Calculated properties

According to HSE06 + spin-orbit coupling, the AlSb/In$_{0.4375}$Ga$_{0.5625}$As$_{0.5}$Sb$_{0.5}$ interface, (001) orientation, at the in-plane lattice constant of AlSb has an electron barrier from AlSb into In$_{0.4375}$Ga$_{0.5625}$As$_{0.5}$Sb$_{0.5}$ of -1.074 eV, a hole barrier from AlSb into In$_{0.4375}$Ga$_{0.5625}$As$_{0.5}$Sb$_{0.5}$ of -0.268 eV, a computed bandgap of AlSb of 1.543 eV and a computed bandgap of In$_{0.4375}$Ga$_{0.5625}$As$_{0.5}$Sb$_{0.5}$ of 0.201 eV.
At the r²SCAN+rVV10 level, F-43m AlSb(110) on top of R-3m KPrO$_2$(10-14) shows a work of separation of 0.71 J m⁻², a closest atomic contact across the interface of 1.74 Å and a dipole-induced potential shift at the interface of 2.04 eV.